monoclinic TiMo$_{4}$ (C2/m, no. 12), +3% (010) biaxial strain, out-of-plane dimension fixed by EAM (force field) → energy relative to the unstrained cell 40.83 meV/atom, mean in-plane stress, positive in tension 12.66 GPa
rhombohedral V$_{8}$Ga$_{4}$BC$_{3}$ (R3m, no. 160), (0001) biaxial strain, ε = -0.8% by PET-MAD-S 1.6 (machine-learned potential) → energy relative to the unstrained cell 1.262 meV/atom, mean in-plane stress, positive in tension -2.172 GPa
cubic ordered Hf$_{0.5}$Zr$_{0.5}$Fe$_{2}$ (F$\bar{4}$3m, no. 216), -1% [001] uniaxial strain by PET-OMat-S (machine-learned potential) → energy relative to the unstrained cell 0.633 meV/atom, uniaxial stress, positive in tension -1.415 GPa
tetragonal FeIr$_{4}$In$_{3}$ (P4/mmm, no. 123), (001) biaxial strain, ε = +2.4% by MACE-MPA-0 (machine-learned potential) → energy relative to the unstrained cell 1.943 meV/atom, mean in-plane stress, positive in tension 0.553 GPa
monoclinic SnGe$_{4}$Si$_{7}$ (Cm, no. 8), -3% (010) biaxial strain, out-of-plane dimension fixed by PET-OMat-S (machine-learned potential) → energy relative to the unstrained cell 24.18 meV/atom, mean in-plane stress, positive in tension -6.031 GPa
orthorhombic RuGa$_{2}$ (Fddd, no. 70), (001) biaxial strain, ε = +0.5% by DFT (PBEsol) → energy relative to the unstrained cell 0.508 meV/atom, mean in-plane stress, positive in tension 1.521 GPa
rhombohedral Mg$_{4}$Zn$_{3}$O$_{7}$ (R3m, no. 160), (11$\bar{2}$0) biaxial strain, ε = -1.5% by rigid-ion Morse (force field) → energy relative to the unstrained cell 4.839 meV/atom, mean in-plane stress, positive in tension -5.659 GPa
rhombohedral ordered HgSe$_{0.75}$Te$_{0.25}$ (R3m, no. 160), +2% (0001) biaxial strain, out-of-plane dimension fixed by DFT (PBEsol) → energy relative to the unstrained cell 7.888 meV/atom, mean in-plane stress, positive in tension 2.016 GPa
monoclinic K$_{2}$TaNbO$_{6}$ (Cm, no. 8), +1% [001] uniaxial strain by DFT (PBEsol) → energy relative to the unstrained cell 0.385 meV/atom, uniaxial stress, positive in tension 1.017 GPa
trigonal SnPt$_{4}$S$_{3}$Se$_{7}$ (P3m1, no. 156), (0001) biaxial strain, ε = -2.25% by rev-vdW-DF2 → energy relative to the unstrained cell 10.92 meV/atom, mean in-plane stress, positive in tension -3.720 GPa
monoclinic NaLiV$_{2}$Se$_{3}$S (C2/m, no. 12), +3% (001) biaxial strain, out-of-plane dimension fixed by MACE-MPA-0 (machine-learned potential) → energy relative to the unstrained cell 11.32 meV/atom, mean in-plane stress, positive in tension 3.059 GPa
trigonal Bi$_{5}$SbS$_{4}$Te$_{5}$ (P3m1, no. 156), (0001) biaxial strain, ε = +2% by r2SCAN+D3(BJ) → energy relative to the unstrained cell 6.003 meV/atom, mean in-plane stress, positive in tension 1.567 GPa
rhombohedral NaInO$_{2}$ (R$\bar{3}$m, no. 166), -0.8% [1$\bar{1}$00] uniaxial strain by DFT (r2SCAN) → energy relative to the unstrained cell 0.543 meV/atom, uniaxial stress, positive in tension -1.589 GPa
orthorhombic Ru$_{4}$NiCu$_{3}$Al$_{8}$ (Amm2, no. 38), +1% (010) biaxial strain, out-of-plane dimension fixed by PET-OMat-S (machine-learned potential) → energy relative to the unstrained cell 2.806 meV/atom, mean in-plane stress, positive in tension 3.291 GPa
trigonal Sn$_{3}$Ge$_{2}$Si$_{7}$ (P3m1, no. 156), (11$\bar{2}$0) biaxial strain, ε = +1% by MACE-MPA-0 (machine-learned potential) → energy relative to the unstrained cell 1.911 meV/atom, mean in-plane stress, positive in tension 1.240 GPa
hexagonal Sr$_{2}$Au$_{2}$PAs (P$\bar{6}$m2, no. 187), +1.2% [11$\bar{2}$0] uniaxial strain by DFT (r2SCAN) → energy relative to the unstrained cell 1.328 meV/atom, uniaxial stress, positive in tension 1.508 GPa
HgTe (F-43m), -3% biaxial strain in the (110) plane by PET-MAD-S 1.6 (machine-learned potential) → energy relative to the unstrained cell 11.08 meV/atom, mean in-plane stress, positive in tension -1.777 GPa
tetragonal ordered Ga$_{0.5}$Al$_{0.5}$Se (I4/mcm, no. 140), (001) biaxial strain, ε = +0.5% by rSCAN → energy relative to the unstrained cell 0.175 meV/atom, mean in-plane stress, positive in tension 0.312 GPa
orthorhombic H$_{3}$GaNF$_{3}$ (Aem2, no. 39), +2.25% (010) biaxial strain, out-of-plane dimension fixed by DFT (PBEsol) → energy relative to the unstrained cell 1.911 meV/atom, mean in-plane stress, positive in tension 2.280 GPa
A15 Ta$_{3}$Au, uniaxial ε_[110] = +2.4%, ε$_{⊥}$ = 0 by CHGNet 0.3.0 (machine-learned potential) → energy relative to the unstrained cell 8.294 meV/atom, uniaxial stress, positive in tension 6.087 GPa
orthorhombic MgAsP (C222, no. 21), [001]–[010] shear strain: +2.25% by vdW-DF-cx → energy relative to the unstrained cell 0.977 meV/atom, shear stress 0.582 GPa
cinnabar (HgS), (11$\bar{2}$0) biaxial strain, ε = -0.75% by HSE06+D3 → energy relative to the unstrained cell 0.434 meV/atom, mean in-plane stress, positive in tension -0.294 GPa
Cd4Mg3S2Se5 (R3m), -1.2% biaxial strain in the (11-20) plane by DFT (PBEsol) → energy relative to the unstrained cell 2.733 meV/atom, mean in-plane stress, positive in tension -1.659 GPa
chalcopyrite AgGaTe$_{2}$, (001) biaxial strain, ε = +0.5% by MACE-MPA-0 (machine-learned potential) → energy relative to the unstrained cell 0.182 meV/atom, mean in-plane stress, positive in tension 0.185 GPa